With transition-state theory on r2SCAN+rVV10, we obtain for the reaction HfCl4 → HfCl3* + Cl* at a full inhibitor layer of butyltrihydroxysilane (bound by Si(nBu)(OH)3 + OH* → SiC4H11O3* + H2O; 4.2 per nm²) on amorphous HfO2 with 6.7 OH per nm² (1.19 nm² cell, gas at 10 Pa) (remark: not checked against measurements; a lower path may exist; from a constrained structure, not a true saddle; one patch of a glass that a learned potential made; the reference layer relaxed to a lower form; the top is only an upper limit; the top may be a constrained point on the way into the layer; with estimated vibrations) a log10 of the attempt frequency for reaction from the adsorbed state in s⁻¹ at 250 °C of 11.4 and a log10 k$_{fwd}$ (k$_{fwd}$ in s⁻¹, adsorbed reactant) at 250 °C of 3.3.